production of NH₂⁻ plus IrF by dissociative attachment of a free electron to vapor-phase IrF(NH₂) / B2GP-PLYP-D3(BJ)//ωB97X-D3(BJ) (remark: not checked against measurements; includes a large, rough spin-orbit shift; a ground state's spin is unsure; spin-contaminated) / thermochemical threshold energy at 0 K: 3.09 eV